Calculated properties

Within r2SCAN meta-GGA, the (111) surface plane of pyrochlore Gd2Mo2O7 is found to have a surface energy per unit area of 1.12 J/m².
Within r2SCAN meta-GGA, the (110) surface plane of Au1 Hf1 Rh2 (space group P4/mmm) is found to have a surface energy per unit area of 2.20 J/m².
Within r2SCAN meta-GGA, the (110) surface of Cs12Ir3VF28 (space group Immm) is found to have a surface energy per unit area of 0.15 J/m².
The (211) surface of TaRuB (space group Pmma) was studied in r2SCAN+rVV10, where its surface energy per unit area equals 3.45 J/m².
Within r2SCAN meta-GGA, the (100) surface plane of Hf3 Mg1 N4 (space group I4/mmm) is found to have a surface energy per unit area of 1.65 J/m².
Within r2SCAN meta-GGA, the (110) surface plane of Ga2 Hf1 Ta3 (space group Fmm2) is found to have a surface energy per unit area of 2.40 J/m².
The (010) surface plane of Ba1 Mg2 S3 (space group Immm) was studied in r2SCAN+rVV10, where its surface energy per unit area equals 0.60 J/m².
Within r2SCAN meta-GGA, the (041) surface plane of Ga2 Sc3 Zn1 (space group Cmcm) is found to have a surface energy per unit area of 1.37 J/m².
Within r2SCAN+rVV10, the (10-10) surface plane of Cr3 Si1 Ta2 (space group P6_3/mmc) (ISPIN = 1) is found to have a surface energy per unit area of 3.61 J/m².
Within r2SCAN+rVV10, the (102) surface plane of Be2 Ge1 P4 Si1 (space group I-4) is found to have a surface energy per unit area of 1.38 J/m².
The (100) surface plane of Nb1 O6 Ti2 (space group P4_2/mnm) was studied in r2SCAN meta-GGA, where its surface energy per unit area equals 0.98 J/m².
Within r2SCAN meta-GGA, the (130) surface plane of N2 Ti4 Zn1 (space group Cmcm) is found to have a surface energy per unit area of 1.91 J/m².
The (211) surface plane of Fe1 Ge1 Re2 (space group I-4m2) was studied in r2SCAN meta-GGA, where its surface energy per unit area equals 1.78 J/m².
Within r2SCAN meta-GGA, the (01-15) surface plane of Bi1 In1 Te1 (space group P-3m1) is found to have a surface energy per unit area of 0.32 J/m².
Within r2SCAN meta-GGA, the (110) surface plane of O4 Si1 Ti1 (space group Cmmm) is found to have a surface energy per unit area of 0.82 J/m².
The (0001) surface plane of Ca2 Ga15 Mg2 (space group R-3m) was studied in r2SCAN meta-GGA, where its surface energy per unit area equals 0.47 J/m².
Within r2SCAN meta-GGA, the (100) surface plane of Mg1 O5 Zr2 (space group Cmcm) is found to have a surface energy per unit area of 1.04 J/m².
The (30-31) surface of LiHoGe (space group P-62m) was studied in r2SCAN meta-GGA, where its surface energy per unit area equals 1.29 J/m².
The (211) surface of Mo3Zn2N (space group P4132) was studied in r2SCAN meta-GGA, where its surface energy per unit area equals 2.27 J/m².
The (1-11) surface plane of B8 F31 Fe1 Ga8 (space group P1) was studied in r2SCAN meta-GGA (remark: perhaps lowered by a distortion), where its surface energy per unit area equals 0.15 J/m².
Within r2SCAN meta-GGA, the (01-12) surface plane of Nb1 Ni1 (space group R-3m) is found to have a surface energy per unit area of 2.59 J/m².
Within r2SCAN meta-GGA, the (101) surface plane of Mn1 Nb1 O6 Ta1 (space group P2_12_12) (remark: perhaps lowered by a distortion) is found to have a surface energy per unit area of 1.05 J/m².
The (201) surface plane of Cu5 La2 Pd5 (space group Cmmm) was studied in r2SCAN meta-GGA, where its surface energy per unit area equals 1.48 J/m².
The (100) surface of tetragonal PbTiO3 (space group P4mm) was studied in r2SCAN meta-GGA, where its surface energy per unit area equals 0.82 J/m².
Within r2SCAN meta-GGA, the (10-12) surface plane of Mn10 Si3 Sn3 (space group P-62m) is found to have a surface energy per unit area of 0.92 J/m².
The (001) surface plane of Ag2 Pt1 Y3 (space group P4/mmm) was studied in r2SCAN meta-GGA, where its surface energy per unit area equals 1.15 J/m².
Within r2SCAN+rVV10, the (021) surface plane of Ce1 Sb2 (space group Cmce) is found to have a surface energy per unit area of 0.95 J/m².
Within r2SCAN meta-GGA, the (121) surface plane of Li1 Rh3 (space group Imm2) is found to have a surface energy per unit area of 2.14 J/m².
Within r2SCAN meta-GGA, the (111) surface plane of Bi2 Mg3 (space group Ia-3) is found to have a surface energy per unit area of 0.36 J/m².
The (0001) surface plane of La4 O13 Si3 Sr1 (space group P-3) was studied in r2SCAN meta-GGA (remark: may be polar), where its surface energy per unit area equals 1.53 J/m².
The (11-24) surface plane of Al1 Ti1 Zr1 (space group P6_3/mmc) was studied in r2SCAN meta-GGA, where its surface energy per unit area equals 1.90 J/m².
The (10-10) surface plane of Al1 C1 N1 Si1 (space group P3m1) was studied in r2SCAN meta-GGA, where its surface energy per unit area equals 1.24 J/m².